formula & symmetry & case & theory & remark & result \\
\hline
interstitial O in the Pt(111) subsurface & - & O coverage 10.6 atoms/nm² (5 per cell), most weakly bound atom at its most stable site 2.15–4.3 Å below the surface, the rest staying adsorbed & r2SCAN+rVV10 on rescaled rev-vdW-DF2 geometries & the same calculation in rev-vdW-DF2 missed its lab check on pure metals; the layer reconstructs the surface, and other reconstructions may be lower; a whole plane shifted sideways, so it may depend on the slab's size; metastable, as a structure with a displaced host atom lies lower & ΔE vs. O(ads) 1.58 eV \\
(OH + H)/AlN(10-10) (one Al-OH bond per top Al, one N-H bond per top N) & - & In atom (in C2H6In; bonded to 2 C, and to 2 O of the surface) of the adsorbed product of the step O-H* + InMe3 → O-InMe2* + CH4, coverage = 1.08/nm2 & r2SCAN+rVV10 & the surface is metastable, as it has a lower form; the product may have lower forms & min. In-C bond distance 2.15 Å; longest In-C bond distance 2.16 Å; minimum adsorbate–substrate bond length d(In–O) 2.07 Å; d$_{max}$(In–O_surf) 2.32 Å; z coordinate relative to the highest non-hydrogen atom of the slab without adsorbate 1.5 Å \\
GaN(10-10) + 8.1 H/nm² (adsorbed on the bare surface) & - & reaction 1/2 H2(g) → H(surface), 0.99 nm² supercell & RPA@PBEsol//r2SCAN+rVV10 & not checked against measurements & average reaction energy from zero to this coverage -0.90 eV \\
Cu substituting for one Si atom in the top layer of Si/Ti-terminated Ti$_{5}$Si$_{3}$(0001) & - & - & RPBE on rescaled rev-vdW-DF2 geometries & the same calculation in rev-vdW-DF2 missed its lab check on pure metals & formation energy of substitutional Cu on the Si site (referenced to the elemental solids) 1.88 eV; segregation energy E$_{seg}$ with respect to the same type of site at a depth of 5.1 Å (negative if this site is favoured) -0.18 eV \\
Ag & Fm-3m & substitutional Sb atom & DFT-r2SCAN & - & q$_{Bader}$(Sb) 0.05 e; Sb magnetic moment 0 Bohr magnetons; relaxation volume 7.9 Å³; d$_{min}$(Sb-Ag) 2.96 Å \\
Cu(acac)2* → Cu(acac)* + acac* on CH$_{3}$CH(CH$_{2}$)CH$_{3}$-modified Al-terminated θ-CuAl$_{2}$(001) (CH$_{3}$CH(CH$_{2}$)CH$_{3}$ coverage 1.6 nm⁻²) & - & 1.83 nm² cell, acac: acetylacetonate & harmonic transition-state theory on optB88-vdW//rev-vdW-DF2 & the same calculation in rev-vdW-DF2 missed its lab check on clean surfaces' barriers; the surface itself rearranges; a bond is so stretched that an adsorbate may be little more than its pieces; the layer rearranges into a lower form than its reference; an adsorbed state may be short-lived; it may split as it lands; counts from the reactant's rearranged layer; may be too fast, as any rise to the separated fragments isn't counted & log10(k$_{1}$/s⁻¹), forward step, T = 200 °C 12.0; log10(k$_{1}$/s⁻¹), forward step, T = 300 °C 12.1; log10(k$_{1}$/s⁻¹), forward step, T = 400 °C 12.2 \\
aminated monoclinic HfO2(001), with 3.8 bridging NH2 and 3.8 bridging OH per nm² & - & reaction N-H* + AlMe3 → N-AlMe2* + CH4 (first ligand exchange), cell area 1.06 nm² & HSE06-D3(BJ)//r2SCAN+rVV10 & - & calculated energy gap of the unreacted thin slab including surface states 5.33 eV; vacuum-aligned highest occupied eigenvalue of the initial slab -6.71 eV; slab ε$_{LUMO}$ referenced to the vacuum level (before reaction) -1.38 eV; calculated band gap of the thin slab at the transition state (surface states included) 4.39 eV; calculated thin-slab band gap including surface states after the reaction and removal of any gaseous product 4.63 eV; post-reaction HOMO level of the slab relative to E$_{vac}$ (any gaseous by-product removed) -6.62 eV \\
V_O defect in the interface region of a-HfO$_{2}$ on a-Al$_{2}$O$_{3}$ & - & 3-coordinated site (all Al) in amorphous Al$_{2}$O$_{3}$, 3.0 Å away from interface 1 & DFT-HSE06 & one site in one model; a lower structure may be missing; this method missed its lab check & (+2/0) charge transition level above the a-HfO$_{2}$ VBM 4.31 eV; separation between the amorphous HfO$_{2}$ conduction-band edge and the +2/0 trap level, E$_{C}$ − E$_{t}$ 1.24 eV; (+2/0) charge transition level above the a-Al$_{2}$O$_{3}$ VBM 4.35 eV; separation between the amorphous Al$_{2}$O$_{3}$ conduction-band edge and the +2/0 trap level, E$_{C}$ − E$_{t}$ 1.09 eV \\
near-interface Sn_Ga plus H in an a-Al$_{2}$O$_{3}$/a-InGaZnO$_{4}$ stack & - & 2.5 Å deep in a-InGaZnO$_{4}$, measured from interface 2 & DFT-r2SCAN & one site in one model; one charge is only metastable; includes a wider rearrangement of the stack; the same calculation in HSE06 missed its lab check & (+2/+1) charge transition level above the a-InGaZnO$_{4}$ VBM 2.87 eV \\
bare Ir(111) surface & - & ordered monolayer of the alkyne C20H38 (R-C≡CH → RCC* + ½ H2, R = octadecyl), packing density 5.24 molecules/nm², 1 per supercell & rev-vdW-DF2 & not checked against measurements & work function of the surface without the monolayer 5.79 eV \\
Cu substitution for Si at the (111) TB in MnP-type NiSi & - & most stable site, solute coverage of 1 atom per 1.14 nm² & DFT-r2SCAN & - & d$_{min}$(Cu-Si) at the Cu solute 2.19 Å; d$_{min}$(Cu-Ni) at the Cu solute 2.36 Å; Bader charge of the Cu solute -0.14 e; volume of the Voronoi polyhedron around the Cu solute 13.0 Å³ \\
monoclinic ZrO$_{2}$ & P2$_{1}$/c & substitutional Ni on the Zr site, +1 charge state, S = 1/2, symmetry close to C1 & r2SCAN on HSE06 geometries & a lower, rearranged state exists & net spin magnetization summed over all Ni sites -0.01 electrons; net spin magnetization summed over all O sites 1.03 electrons; net spin magnetization summed over all Zr sites -0.03 electrons \\
alpha-Al2O3 & R-3c & Zn on Al's site next to interstitial Cu, charge +1, spin 1/2, about C1 symmetry, nucleus: O with 3 Al at 1.84 to 1.96 Å, 1 Cu at 2.09 Å and 1 Zn at 2.11 Å, 2.09 Å from the atom with the most spin & r2SCAN on HSE06 geometries & - & ¹⁷O quadrupole coupling constant 1.48 MHz; ∫(ρ↑ − ρ↓) dV over the atom's Voronoi cell -0.005 electrons \\
a-InGaZnO (In:Ga:Zn = 3:1:1) & - & Ga atom (neighbours O at 1.87, 1.91 and 1.96 Å; nearest metal Ga at 2.89 Å; 1.64 Å from the defect) with the most spin in its sphere at an O vacancy with one H 2.4 Å away (charge 0; as H on metal; the missing O was bonded to 3 In and 1 Ga; the metals nearest to the vacant site are Ga at 1.6 Å, In at 2.3 Å, In at 2.5 Å, In at 3.6 Å and Ga at 3.8 Å) & DFT-r2SCAN & a learned potential made the glass; it may ionize in a larger cell; this form is never the stable one in HSE06 & s contribution to the local spin moment in the PAW sphere 0.173 electrons; spin-up minus spin-down p occupancy of the atom's PAW sphere 0.089 electrons; d contribution to the atomic spin moment inside the PAW sphere 0.006 electrons \\
Ga7AlAs8 & F-43m & Sr on Al's site, an ordered alloy & DD-RSH-CAM & - & closest strontium–arsenic distance, charge state 0 2.80 Å; displacement of Sr from the lattice site in charge state 0 0.84 Å; closest strontium–arsenic distance, charge state -1 2.85 Å; displacement of Sr from the lattice site in charge state -1 0.84 Å \\
reaction Rh(acac)3* → Rh(CH$_{3}$C(O)CHC(CH$_{2}$)O)(acac)2* + H* on Rh(211) precovered with 1.1 acac per nm² & - & 1.78 nm² cell, acac: acetylacetonate & harmonic transition-state theory on r2SCAN+rVV10//rev-vdW-DF2 & the same calculation in rev-vdW-DF2 missed its lab check on clean surfaces' barriers; the barrier may be too high, as the path starts above the reactants' lowest state; any barrier to entering the layer is left out; the slab's lower magnetic state isn't used; may be too fast, as any rise to the separated fragments isn't counted & log10 of the reactive sticking probability at 300 °C, assuming no blocking by the layer 0.0 \\
Na_i point defect near the SiO$_{2}$-on-Si$_{3}$N$_{4}$ interface & - & 1.6 Å into the amorphous SiO2 from interface 2, bonded to 3 O at charge +1 & DFT-HSE06 & one site in one model; shallow levels aren't counted & lowest-formation-energy charge state across the whole amorphous Si$_{3}$N$_{4}$ band gap 1 e \\
BN & F-43m & B recoil, [-1 -0.72 0.65] recoil in a 184-atom cell at 0 K, 4-fold N coordination, launched 11° from the vector to a bonded neighbour, initial line of flight passing 0.3 Å from the N atom 1.5 Å ahead & r2SCAN molecular dynamics & not checked against measurements; from the kinematics of one head-on collision with a free atom & minimum incident Xe ion energy to transfer the threshold displacement energy (any surviving defect) 122 eV; minimum incident electron energy to transfer the threshold displacement energy (any surviving defect) 147 keV \\
amorphous In-Ga-Zn oxide (In:Ga:Zn = 10:1:1) & - & In atom (bonded to 5 O; 3.65 Å from the defect) at an O vacancy with one H 2.6 Å away (charge -1; as H on metal; the missing O was bonded to 3 In; the metals nearest to the vacant site are In at 1.9 Å, In at 2.2 Å, In at 2.3 Å, In at 2.9 Å and Zn at 3.2 Å) & HSE06 on r2SCAN geometries & such values missed their lab check, which had only other elements; a learned potential made the glass; it may ionize in a larger cell; metals trap two of the electrons, and in HSE06 such forms are almost never as stable as charge +1 & ¹¹⁵In quadrupolar coupling constant C_Q -154 MHz \\
[Fe(C$_{6}$H$_{4}$O$_{2}$)(OH)(H$_{2}$O)$_{2}$]- in aqueous media & - & trigonal bipyramidal, quintet, ligand bound by 2 phenolic O; ligand, in any protonation state: catecholate & B3LYP-D4/C-PCM with 12 explicit outer waters & - & mean Fe–O bond length to the ligand's phenol group 2.111 Å; mean iron–oxygen distance for coordinated OH⁻ 1.990 Å; ⟨r(Fe–OH2)⟩ 2.169 Å; number of solute–outer water hydrogen bonds with the solute as donor 5; number of hydrogen bonds donated to the solute by outer-shell water molecules 7 \\
amorphous In-Zn oxide (In:Zn = 1:5) & - & O atom (bonded to 1 In and 3 Zn at 1.91 to 2.22 Å) (the lower in coupling of 2 such), defect-free, quenched sample 4 & r2SCAN with semicore states & such values missed their lab check; a learned potential made the glass & NQCC C_Q for ¹⁷O 2.40 MHz \\
the reactant complex of the gas-phase reaction MoH2Cp2 + C6H5OH → MoH2(OC6H5)Cp + CpH & - & singlet; second reactant: a molecular model of a phenolic hydroxyl; surface modeled: an oxidised carbon mask, or a resist & r2SCAN-D4//ωB97X-D3(BJ) & not checked against measurements & enthalpy relative to the separated reactants at 298 K -36.7 kJ mol⁻¹ \\
the reactant complex of the gas-phase ligand exchange TiHI3 + AlH3 → TiH2I2 + AlH2I & - & singlet & PBE0-D3(BJ)//ωB97X-D3(BJ) & not checked against measurements & enthalpy relative to the separated reactants at 298 K -157.3 kJ mol⁻¹ \\
atom of chlorine bound to the silicon-terminated (10-12) face of NbSi$_{2}$ already covered with 16.3 fluorine atoms per square nanometer & - & supercell area of 1.53 nm² & rev-vdW-DF2 & this method missed its lab check on clean surfaces; the surface itself rearranges; the layer has a lower arrangement that the search missed; may include a further rebuilding of the surface & surface binding energy of the adsorbate, E$_{b}$ (negative if bound) -2.76 eV \\
amorphous In2O3 & - & O atom (bonded to 4 In at 2.06 to 2.35 Å), defect-free, quenched sample 6 & r2SCAN with semicore states & such values missed their lab check; a learned potential made the glass & NQCC C_Q for ¹⁷O 2.20 MHz \\
HfC & Fm-3m & vacancy-mediated Ga diffusion, substitutional on the Hf site, paired with V_Hf & PBEsol on r2SCAN geometries & not checked against measurements; a lower resting form isn't counted; a lower path may be missing; activation energies built on it missed their lab check & E$_{m}$ (3D) 4.25 eV; energy of the highest solute–vacancy exchange transition state above the lowest-energy solute–vacancy pair 2.28 eV \\
rutile-type GeO$_{2}$(110) slab with 1.9 HCl per nm² adsorbed on its originally bare surface & - & 1.07 nm² supercell & r2SCAN+rVV10 & sensitive to the slab's thickness & q_H from Bader charge analysis, averaged over added H with 1 O in the first coordination shell 0.64 e; mean length of the H-O bonds formed by added H with O coordination number 1 0.980 Å \\
Zn$_{4}$SeS$_{3}$ & P-43m & substitutional Hf on the Zn site, atomically ordered alloy & G₀W₀@r2SCAN + r2SCAN relaxation energies & spin-orbit coupling matters here, and is left out; less sure for a partly filled d or f shell; the host's gap may be too narrow; not converged with the cell's size; not checked against measurements & ε(2+/+) − E$_{v}$ 2.39 eV; ε(+/0) − E$_{v}$ 2.73 eV \\
interstitial O in amorphous InGaZnO4 & - & charge -2, as an oxide ion, with O bonded to Ga at 1.88 Å, Ga at 1.88 Å, In at 2.08 Å & DFT-r2SCAN & a learned potential made the glass & harmonic wavenumber of the highest localised defect vibration (host immobilised) 654 1/cm; QTAIM charge of that O atom -1.31 e \\
hydrolysis of the Si-Si bond in Si(OH)$_{3}$-SiH$_{2}$SiH$_{3}$ (a cluster model of silicon) in aqueous solution & - & +3 explicit H2O, pure H2O, associative & PBE0-D3(BJ)/SMD//B3LYP-D4 & this method missed its lab check & ΔG(separated reactants → reactant complex) at 25 °C 4.0 kJ mol⁻¹; ΔG for forming the first intermediate, an adduct, from the separate reactants at 25 °C 51.3 kJ mol⁻¹; free energy of the second transition state (Si–Si bond breaking with hydrogen transfer) with respect to the isolated reactants at 25 °C 85.3 kJ mol⁻¹; G(INT2) − G(separated reactants) at 25 °C (bond broken, new group on the center) 51.7 kJ mol⁻¹; Gibbs free energy of TS3 (2 H transfers) relative to the separated reactants at 25 °C 57.6 kJ mol⁻¹; free energy of the product complex with respect to the isolated reactants at 25 °C -73.7 kJ mol⁻¹ \\
Ge (Fd-3m) doped with 0.781 at.% substitutional O (3.4×10²⁰ cm⁻³) & - & periodic array of neutral dopants, at the undoped r2SCAN lattice, site symmetry mm2, no spin-orbit coupling, conduction band edge taken at L & DFT-r2SCAN & not checked against measurements; another form is close in energy, and other methods may prefer it; its carriers are neither clearly free nor bound; the valence band edge is ill-defined & change in energy with doping of the lowest level arising from valence band edge splitting -0.166 eV; spectral weight of the lowest sublevel of the split valence band edge 18 %; ΔE on doping of the 2nd-lowest split VBM level -0.073 eV; VBM spectral weight (second split component from the bottom) 31 %; energy shift with doping of the third-lowest level split from the valence band edge -0.023 eV; percentage spectral weight of the third-lowest split VBM level 29 % \\
initially clean Al(110) surface with Br at a coverage of 4.4 × 10¹⁴ cm⁻² & - & recoil ejection of AlBr from the surface, AlBr with its shared ligands kicked outward normal to the surface, its Al bonded to 7 surface Al atoms and its Br atoms making 1 bonds to surface Al, Al 2.40 Å under the uppermost atom, 0.90 nm², 0 K, one run at 2.917 eV recoil & r2SCAN molecular dynamics & - & kinetic energy of the AlBr centre-of-mass motion normal to the surface after 280.56 fs 0.21 eV \\